Computed values

[HSE06] β-Ga2O3 (C2/m), Si on Ga's site next to interstitial O, charge 0, spin 1/2, on the Ga site with 4 O at a mean 1.84 Å, about C1 symmetry, nucleus: O with 1 Si at 1.70 Å, part of the defect and with the most spin (remark: this charge is never the stable one): principal ¹⁷O hyperfine value (smallest in size) = 71.8 MHz, principal ¹⁷O hyperfine value (middle in size) = 73.4 MHz, principal ¹⁷O hyperfine value (largest in size) = -267 MHz, core-polarization part of the isotropic ¹⁷O hyperfine coupling = 97.8 MHz
[rev-vdW-DF2] dissociation of adsorbed CH₂CH₂OH into adsorbed CH₂CHOH and H on W(110) (remark: this method missed its lab check): activation barrier from the adsorbed reactant = 0.34 eV
[r2SCAN+rVV10//rev-vdW-DF2] reaction Ru(dmbd)(CO)2* → Ru(dmbd)(CO)* + CO* on Ru(10-11), dmbd: 2,3-dimethylbutadiene (remark: this method puts whole depositions too far uphill): reaction energy (each species adsorbed separately) = -0.49 eV
[ωB97X-D3(BJ)] gas-phase reaction MoCl5 + Si(NH2)(OSiH3)3 → Mo(NH2)Cl4 + SiCl(OSiH3)3, second reactant: a molecular model of an amino group on oxide; surface modeled: silicon oxynitride: Mo-Cl distance (reacting bond in the first reactant) = 2.28 Å, Mo-Cl Mayer bond order (reacting bond in the first reactant) = 1.13, Hirshfeld charge on the Mo in the first reactant = 0.65 e, Si-N distance (reacting bond in the second reactant) = 1.70 Å, Si-N Mayer bond order (reacting bond in the second reactant) = 1.31, Hirshfeld charge on the Si at the reaction site in the second reactant = 0.58 e